{"formula": "HgP", "sg": "No. 166", "xc": "rev-vdW-DF2", "magnetic moment [μB/atom]": 0.00}
{"formula": "C15 CaPt2", "sg": "Fd-3m", "xc": "r2SCAN+rVV10", "magnetic moment [μB/atom]": 0.00}
{"formula": "La4O4Se3", "sg": "Amm2", "xc": "HSEsol", "formation energy [eV/atom]": -3.07}
{"formula": "Ag₂InBS₄", "sg": "No. 82", "case": "(101) surface", "xc": "r2SCAN+rVV10", "remark": "from the mean of two faces 0.3 eV apart", "semilocal electron affinity [eV]": 4.34, "semilocal ionisation energy [eV]": 5.81}